formula & symmetry & method & result \\
\hline
HfRhCuZn & I-4m2 & DFT (r2SCAN) & orbital-resolved DOS at E$_F$ for Hf 5d (eV⁻¹ per Hf atom) 0.33; orbital-resolved DOS at E$_F$ for Rh 4d (eV⁻¹ per Rh atom) 0.21; orbital-resolved DOS at E$_F$ for Cu 3d (eV⁻¹ per Cu atom) 0.11; orbital-resolved DOS at E$_F$ for Zn 3d (eV⁻¹ per Zn atom) 0.007 \\
BaSr2SnN & P4/mmm & r2SCAN+rVV10 & orbital-resolved DOS at E$_F$ for Ba 5d (eV⁻¹ per Ba atom) 0.47; orbital-resolved DOS at E$_F$ for Sr 4d (eV⁻¹ per Sr atom) 0.33; orbital-resolved DOS at E$_F$ for Sn 5s (eV⁻¹ per Sn atom) 0.008; orbital-resolved DOS at E$_F$ for Sn 5p (eV⁻¹ per Sn atom) 1.95; orbital-resolved DOS at E$_F$ for N 2p (eV⁻¹ per N atom) 0.25 \\
orthorhombic Y-Ag-Ga compound Y$_2$AgGa & Amm2, no. 38 & DFT (r2SCAN) & orbital-resolved DOS at E$_F$ for Y 4d (eV⁻¹ per Y atom) 0.87; orbital-resolved DOS at E$_F$ for Ag 4d (eV⁻¹ per Ag atom) 0.058; orbital-resolved DOS at E$_F$ for Ga 4s (eV⁻¹ per Ga atom) 0.011; orbital-resolved DOS at E$_F$ for Ga 4p (eV⁻¹ per Ga atom) 0.46 \\
La2CuGa3 & Fmmm & DFT (r2SCAN) & orbital-resolved DOS at E$_F$ for La 5d (eV⁻¹ per La atom) 1.09; orbital-resolved DOS at E$_F$ for La 4f (eV⁻¹ per La atom) 0.085; orbital-resolved DOS at E$_F$ for Cu 3d (eV⁻¹ per Cu atom) 0.14; orbital-resolved DOS at E$_F$ for Ga 4s (eV⁻¹ per Ga atom) 0.010; orbital-resolved DOS at E$_F$ for Ga 4p (eV⁻¹ per Ga atom) 0.56 \\
Sb5Se8 & F-43m & r2SCAN+rVV10 & orbital-resolved DOS at E$_F$ for Sb 5s (eV⁻¹ per Sb atom) 0.23; orbital-resolved DOS at E$_F$ for Sb 5p (eV⁻¹ per Sb atom) 0.11; orbital-resolved DOS at E$_F$ for Se 4p (eV⁻¹ per Se atom) 0.44 \\
monoclinic hafnium copper silicide Hf$_4$CuSi$_4$ & C2/m, no. 12 & DFT (r2SCAN) & orbital-resolved DOS at E$_F$ for Hf 5d (eV⁻¹ per Hf atom) 0.54; orbital-resolved DOS at E$_F$ for Cu 3d (eV⁻¹ per Cu atom) 0.13; orbital-resolved DOS at E$_F$ for Si 3p (eV⁻¹ per Si atom) 0.099 \\
cubic Y-Ni-Pt compound Y$_{12}$Ni$_6$Pt & Im$\bar{3}$, no. 204 & DFT (r2SCAN) & orbital-resolved DOS at E$_F$ for Y 4d (eV⁻¹ per Y atom) 0.98; orbital-resolved DOS at E$_F$ for Ni 3d (eV⁻¹ per Ni atom) 0.44; orbital-resolved DOS at E$_F$ for Pt 5d (eV⁻¹ per Pt atom) 0.097 \\
tetragonal Au-Ag-In compound Au$_2$AgIn & I$\bar{4}$m2, no. 119 & DFT (r2SCAN) & orbital-resolved DOS at E$_F$ for Au 5d (eV⁻¹ per Au atom) 0.068; orbital-resolved DOS at E$_F$ for Ag 4d (eV⁻¹ per Ag atom) 0.049; orbital-resolved DOS at E$_F$ for In 5s (eV⁻¹ per In atom) 0.13; orbital-resolved DOS at E$_F$ for In 5p (eV⁻¹ per In atom) 0.40 \\
Zr6Rh5Pd & Immm & DFT (r2SCAN) & orbital-resolved DOS at E$_F$ for Zr 4d (eV⁻¹ per Zr atom) 0.86; orbital-resolved DOS at E$_F$ for Rh 4d (eV⁻¹ per Rh atom) 0.56; orbital-resolved DOS at E$_F$ for Pd 4d (eV⁻¹ per Pd atom) 0.23 \\
Ca2RhO4 & Cmmm & DFT (r2SCAN) & orbital-resolved DOS at E$_F$ for Ca 3d (eV⁻¹ per Ca atom) 0.010; orbital-resolved DOS at E$_F$ for Rh 4d (eV⁻¹ per Rh atom) 0.65; orbital-resolved DOS at E$_F$ for O 2p (eV⁻¹ per O atom) 0.11 \\
tetragonal Zr-Pt compound Zr$_3$Pt$_5$ & P4/mmm, no. 123 & DFT (r2SCAN) & orbital-resolved DOS at E$_F$ for Zr 4d (eV⁻¹ per Zr atom) 0.47; orbital-resolved DOS at E$_F$ for Pt 5d (eV⁻¹ per Pt atom) 0.15 \\
Pt2Ge & I4/mmm & DFT (r2SCAN) & orbital-resolved DOS at E$_F$ for Pt 5d (eV⁻¹ per Pt atom) 0.19; orbital-resolved DOS at E$_F$ for Ge 4s (eV⁻¹ per Ge atom) 0.052; orbital-resolved DOS at E$_F$ for Ge 4p (eV⁻¹ per Ge atom) 0.21 \\
tetragonal Rh-Au-Ga compound Rh$_2$AuGa & P4/mmm, no. 123 & DFT (r2SCAN) & orbital-resolved DOS at E$_F$ for Rh 4d (eV⁻¹ per Rh atom) 1.06; orbital-resolved DOS at E$_F$ for Au 5d (eV⁻¹ per Au atom) 0.28; orbital-resolved DOS at E$_F$ for Ga 4s (eV⁻¹ per Ga atom) 0.022; orbital-resolved DOS at E$_F$ for Ga 4p (eV⁻¹ per Ga atom) 0.16 \\
Sc5SeS5 & C2/m & DFT (r2SCAN) & orbital-resolved DOS at E$_F$ for Sc 3d (eV⁻¹ per Sc atom) 0.70; orbital-resolved DOS at E$_F$ for Se 4p (eV⁻¹ per Se atom) 0.063; orbital-resolved DOS at E$_F$ for S 3p (eV⁻¹ per S atom) 0.050 \\
rhombohedral platinum rhodium telluride PtRhTe$_2$ & R3m, no. 160 & r2SCAN+rVV10 & orbital-resolved DOS at E$_F$ for Pt 5d (eV⁻¹ per Pt atom) 0.26; orbital-resolved DOS at E$_F$ for Rh 4d (eV⁻¹ per Rh atom) 0.58; orbital-resolved DOS at E$_F$ for Te 5s (eV⁻¹ per Te atom) 0.023; orbital-resolved DOS at E$_F$ for Te 5p (eV⁻¹ per Te atom) 0.54 \\
rhombohedral manganese rhodium germanide MnRh$_4$Ge$_2$ & R$\bar{3}$m, no. 166 & DFT (r2SCAN) & orbital-resolved DOS at E$_F$ for Mn 3d (eV⁻¹ per Mn atom) 0.31; orbital-resolved DOS at E$_F$ for Rh 4d (eV⁻¹ per Rh atom) 0.34; orbital-resolved DOS at E$_F$ for Ge 4s (eV⁻¹ per Ge atom) 0.033; orbital-resolved DOS at E$_F$ for Ge 4p (eV⁻¹ per Ge atom) 0.14 \\